{"compound": "monoclinic ordered Hf0.25Zr0.75O2", "space_group": "C2/m, #12", "method": "HSE06@PBE", "calculated smallest valence-to-conduction band gap at the same k-point [eV]": 5.584}